First-principles data

## Zn6TeS4Se in Cm
r2SCAN results
average volume per atom: 21.4 Å^3/atom

## YGaOSe2 in P4/nmm, No. 129
PBEsol results
lowest zone-center optical phonon frequency (negative if imaginary): -106.1 cm⁻¹

## Mo2RuAl9 in P312
vdW-DF-C09 results
remark: doubtful: it includes the strain energy of another functional's geometry
formation energy: -0.22 eV atom⁻¹

## geikielite (MgTiO3) in R-3, -2.4% uniaxial strain along [1-100]
rigid-ion Morse (force field) results
energy relative to the unstrained structure: 5.121 meV/atom
σ_uniaxial (tensile > 0): -6.543 GPa

## Hf2SnPbO8 in C2, No. 5
revTPSS results
computed bandgap: 2.12 eV

## zinc-blende cadmium monosulfide, +4.5% shear strain between [001] and [110]
LDA results
energy relative to the unstrained structure: 4.171 meV/atom
shear component of the stress tensor: 1.219 GPa

## K2CdGeS4 in I-4, No. 82
LDA results
effective mass of electrons: 0.31 m₀

## MgGa2PbN4 in I-42m, No. 121
PBEsol results
c13: 115.8 GPa
c33: 210.4 GPa
c44: 98.98 GPa
Hill-averaged Poisson ratio: 0.291
polycrystalline longitudinal sound velocity: 5.903 km s⁻¹
aggregate shear-wave velocity VS: 3.203 km s⁻¹

## PtNiCuAl3 in P3m1, No. 156, +2.4% uniaxial strain along [1-100], other dimensions held
r2SCAN+rVV10 results
remark: doubtful
energy relative to the unstrained structure: 6.215 meV/atom

## MgRhAgGa in F-43m, No. 216
r2SCAN results
computed bandgap: 0.00 eV

## ordered ZnS0.5Se0.25Te0.25 in C2/m, No. 12
PBEsol results
average volume per atom: 18.2 Å^3/atom

## ordered Ga0.25Al0.75P0.75Sb0.25 in Cm, No. 8, at 4 GPa
PBEsol results
lowest zone-center optical phonon frequency (negative if imaginary): 44.02 cm⁻¹

## NaLaHfO4 in P4/nmm
r2SCAN results
effective mass of electrons: 1.01 m₀

## Cs4H4TeSSe2 in Cm, No. 8
optPBE-vdW results
formation energy: -0.75 eV atom⁻¹

## Ag2Zn2In2Se5S in P1
r2SCAN results
remark: doubtful
directionally averaged hole effective mass (harmonic mean): 0.868 m₀

## Rh4Sn3Pb5 in P-43m
PBEsol results
remark: doubtful
RhSn2–RhPb2 mixing energy (Fm-3m endmembers as reference): 20.28 meV/atom